r2SCAN gives MnN (P63/mmc, no. 194) an avg. Bader charge (Mn) of 1.48 e and an avg. Bader charge (N) of -1.48 e.
r2SCAN predicts that CsCaScF6 (Imma) has a shortest Sc–F bond length of 2.00 Å, a shortest Ca–F bond length of 2.22 Å and a shortest Cs–F bond length of 3.06 Å.
r2SCAN predicts that CaMg3Zn8 (P3m1) has an enthalpy of formation of -0.20 eV atom⁻¹.
r²SCAN+rVV10 predicts that K2Tl3GaI6 (C2/m) has an energy above the ground-state hull of 50 meV atom⁻¹, a crystal binding energy relative to isolated atoms of 2.67 eV atom⁻¹, a ρ of 5.12 g/cm³ and an energy of formation including the spin-orbit interaction of -0.903 eV atom⁻¹.